First-principles data

We ran PBE+D3(BJ) on a nanosheet of HfSSe (space group #11) (layer count 1) and found that its cleavage energy Ecl is 0.39 J m⁻².